Calculated properties

[PBE] W₂MoN₃ in R32, no. 155, neutral V_W center, 24 atoms/cell: N(E) within ~0.4 eV of EF = 0.447 states/eV per atom
[r²SCAN] W2C in P-31m: N(E) within ~0.4 eV of EF = 0.536 states/eV per atom
[PW91] GaCr₃ in Pm-3n, no. 223: N(E) within ~0.4 eV of EF = 0.660 states/eV per atom
[r²SCAN] Ni₂Zr₄N in Fd-3m, no. 227: N(E) within ~0.4 eV of EF = 0.828 states/eV per atom
[PBE] HfNbC2 in P3m1, P substituting for C, 1 in 18: N(E) within ~0.4 eV of EF = 0.358 states/eV per atom
[PBE] GST124 in R-3m, no. 166, Au_Ge center, 1 out of 4: N(E) within ~0.4 eV of EF = 0.463 states/eV per atom
[r²SCAN] Pd2Pt2GeSi3 in Pm, neutral Si interstitial, 32-atom cell: N(E) within ~0.4 eV of EF = 0.267 states/eV per atom
[PBE] In₅Ta₆ in P6₃/mmc, no. 194, Pb_In center (next to 9 Ta), 1 out of 20: N(E) within ~0.4 eV of EF = 0.494 states/eV per atom